DFT results

Ni4Cu3Zn (I4/mmm, No. 139) ((100) plane strained biaxially by -2.4%, remaining dimensions unchanged) was studied in r²SCAN (remark: doubtful), where its energy relative to the unstrained cell equals 19.57 meV/atom.